Computed values

Crystal; Space group; Theory; Remark; E_form [eV atom⁻¹]
NiHfGeSi; P4/nmm; HSE06; doubtful: it includes the strain energy of another functional's geometry; -0.62